Computed values

According to RPBE//rev-vdW-DF2, Mo(HI)N adsorbed on Mo/N-terminated β-Mo2N(001) (remark: the same calculation in rev-vdW-DF2 missed its lab check) has an E_form using solid Mo and HI, NH3 and H2 gases as references of 1.22 eV.
At the DFT-r2SCAN level, interstitial O in loosely packed, low-density amorphous InGaZnO4 (4.75 g/cm³) (at a site where it rests at charge 0 as a peroxide ion, with O bonded to Zn at 1.96 Å, Ga at 2.13 Å, and O bonded to Zn at 2.02 Å, In at 2.16 Å, Fermi level at the conduction band minimum, against ½O2) (remark: a learned potential made the glass; not checked against measurements, and a related check on crystals missed; one site in one model) shows a formation energy of the defect in the 0 charge state of 0.74 eV and a formation energy of the defect in the -2 charge state of -0.89 eV.
At the r²SCAN+rVV10//rev-vdW-DF2 level, surface-bound SiHN(C(CH3)(NCH(CH3)2))(CH(CH3)2) on the Si-terminated (111) facet of CoSi2 (remark: the same calculation in rev-vdW-DF2 missed its lab check) shows a formation energy referenced to gas-phase CH4, NH3, SiH4 and H2 of 5.30 eV.
According to RPBE, Rh_ad on fcc Rh(110) (in a larger cell of 160 sites, ideal cut) (remark: not checked against measurements) has a formation energy relative to the bulk of 0.54 eV.
At the r²SCAN+rVV10//rev-vdW-DF2 level, a SiN(CH3)2 surface species on tetragonal MoSi2(110) with Mo and Si in the outermost layer (remark: the same calculation in rev-vdW-DF2 missed its lab check) shows a formation energy referenced to gas-phase CH4, NH3, SiH4 and H2 of 0.80 eV.
According to optB88-vdW//rev-vdW-DF2, the CH2CHC adsorbate on Co(0001) (remark: the same calculation in rev-vdW-DF2 missed its lab check) has a formation energy w.r.t. CH4(g) + H2(g) of 3.07 eV.
According to DFT-HSE06, H interstitial near the amorphous SiO2/amorphous InGaZnO4 interface (5.7 Å into the amorphous SiO2 from interface 1, bonded to 1 O at charge +1, bonded to 1 Si at charge -1, Fermi level at the VBM of amorphous InGaZnO4, against H2 molecules) (remark: one site in one model; includes a wider rearrangement of the stack; its depth differs with its charge; not checked against measurements) has a formation energy, charge state -1 of 4.54 eV.
At the optB88-vdW//rev-vdW-DF2 level, NH2NH adsorbed on Mo(321) (remark: the same calculation in rev-vdW-DF2 missed its lab check) shows a formation energy w.r.t. NH3(g) + H2(g) of -0.36 eV.
According to DFT-r2SCAN, V_O defect in the interface region of a-HfO2 on a-In2O3 (0.0 Å into the amorphous HfO2 from interface 1, at a site bonded to 3 Hf + 1 In, Fermi level at the VBM of amorphous In2O3, against O2 molecules) (remark: one site in one model; a lower structure may be missing; not checked against measurements) has a formation energy, charge state +2 of 0.59 eV.
At the RPBE//rev-vdW-DF2 level, Ta((CH3)3CNH)(NH) adsorbed on N-terminated ε-TaN(10-11) (remark: the same calculation in rev-vdW-DF2 missed its lab check) shows an E_form using solid Ta and CH4, NH3 and H2 gases as references of 2.10 eV.
At the r²SCAN+rVV10//rev-vdW-DF2 level, SiBr2N(CH3)2 on Si-terminated NbSi2(10-12) (remark: the same calculation in rev-vdW-DF2 missed its lab check; some starts fell apart, so it may be short-lived) shows a formation energy w.r.t. CH4(g), NH3(g), SiH4(g), HBr(g) and H2(g) of -1.76 eV.
At the DFT-r2SCAN level, V_O defect in the interface region of a-Hf0.5Zr0.5O2 on a-SiO2 (5.6 Å into the amorphous Hf0.5Zr0.5O2 from interface 1, at a site bonded to 3 Zr, Fermi level at the VBM of amorphous Hf0.5Zr0.5O2, against O2 molecules) (remark: one site in one model; not converged with the cell's size; not checked against measurements) shows a formation energy, charge state -1 of 9.92 eV.
At the rev-vdW-DF2 level, TiCp adsorbed on Si/Ti-terminated C54-TiSi2(131) (axes a < b < c) (remark: this method missed its lab check) shows an energy of formation from Ti(s), CH4(g) and H2(g) of 3.44 eV.
At the optB88-vdW//rev-vdW-DF2 level, CH3CH2C on Ni-terminated δ-Ni2Si(100), indexed with b < a < c (remark: the same calculation in rev-vdW-DF2 missed its lab check) shows a formation energy w.r.t. CH4(g) + H2(g) of 2.62 eV.
At the RPBE//rev-vdW-DF2 level, CH3N on Si-terminated TaSi2(10-12) (remark: the same calculation in rev-vdW-DF2 missed its lab check) shows a formation energy E_f with respect to gaseous CH4, NH3 and H2 of 0.66 eV.
At the DFT-r2SCAN level, one N atom replacing one O atom in amorphous Ga-Zn oxide (Ga:Zn atomic ratio 1:2) (at an O site originally bonded to Zn at 1.95 Å, Zn at 1.97 Å, Zn at 2.00 Å, Zn at 2.02 Å, Fermi level at the conduction band minimum, against ½N2 and ½O2) (remark: a learned potential made the glass; not checked against measurements, and a related check on crystals missed; one site in one model) shows a formation energy of the defect in the +1 charge state of 5.58 eV and a formation energy of the defect in the -1 charge state of 3.95 eV.
According to optB86b-vdW on r²SCAN geometries, a neutral Zr vacancy in zirconium diboride (ZrB2) (P6/mmm) (rich limits set by the pure elements or spontaneous vacancies, ignoring other compounds) (remark: not checked against measurements; may not be converged with the cell's size) has a defect formation energy (Zr-rich) of 5.39 eV and a defect formation energy (B-rich) of 2.24 eV.
According to DD-PBE0, a peroxo species hosting self-trapped holes (charge state +2) in amorphous In-Ga-Zn-O (cation composition 3:1:2) (on atoms within a few Å of an O site at the top of the valence band, originally bonded to Zn at 1.86 Å, Zn at 1.92 Å, Zn at 1.96 Å, Fermi level at the conduction band minimum, against the perfect film) (remark: a learned potential made the glass; not checked against measurements, and a related check on crystals missed; one site in one model) has a formation energy of the defect in the +2 charge state of 3.20 eV.
At the HISS level, an interstitial N2 molecule in amorphous In-Ga-Zn oxide (In:Ga:Zn = 2:3:1) (at a site beside a void where it rests at charge 0 as an N2 molecule, with N bonded to In at 2.53 Å, and N bonded to no metal, Fermi level at the conduction band minimum, against N2 gas) (remark: a learned potential made the glass; not checked against measurements; without dispersion; one site in one model) shows a formation energy of the defect in the 0 charge state of 1.54 eV.
At the DFT-r2SCAN level, Cl on O's site in amorphous Ga-Zn oxide (Ga:Zn = 1:5) (at an O site originally bonded to Zn at 1.90 Å, Zn at 1.95 Å, Zn at 1.99 Å, Zn at 2.06 Å, Fermi level at the conduction band minimum, against ½Cl2 and ½O2) (remark: a learned potential made the glass; not checked against measurements; one site in one model; in a larger cell the conduction band may take its electrons; includes a lasting rearrangement of the glass) shows a formation energy of the defect in the -1 charge state of 2.86 eV.
At the rev-vdW-DF2 level, Ru(chd) adsorbed on Ru(10-15) (chd: 1,3-cyclohexadiene) (remark: this method missed its lab check) shows an energy of formation from Ru(s), CH4(g) and H2(g) of 3.90 eV.
At the HISS level, an N vacancy near the interface of SiO2 on Si3N4 (4.6 Å into the amorphous Si3N4 from interface 1, at a site bonded to 3 Si, Fermi level at the VBM of amorphous Si3N4, against N2 molecules) (remark: one site in one model; not converged with the cell's size; not checked against measurements) shows a formation energy, charge state +2 of -0.04 eV, a formation energy, charge state +1 of 0.69 eV and a formation energy, charge state -3 of 17.10 eV.
According to DFT-r2SCAN, an N vacancy near the interface of Si4O5N2 on Si(001) (2.1 Å into the amorphous Si4O5N2 from interface 1, at a site bonded to 3 Si, Fermi level at the VBM of Si, against N2 molecules) (remark: one site in one model; the defect moves or rebonds away from this site; not converged with the cell's size; not checked against measurements) has a formation energy, charge state 0 of 3.89 eV.
At the DFT-r2SCAN level, a peroxo species hosting self-trapped holes (charge state +2) in amorphous In-Ga-Zn-O (cation composition 1:3:2) (on atoms within a few Å of an O site at the top of the valence band, originally bonded to Ga at 1.91 Å, Zn at 1.94 Å, In at 2.02 Å, Fermi level at the conduction band minimum, against the perfect film) (remark: a learned potential made the glass; not checked against measurements, and a related check on crystals missed; one site in one model; the holes would rather be in the valence band) shows a formation energy of the defect in the +2 charge state of 4.06 eV.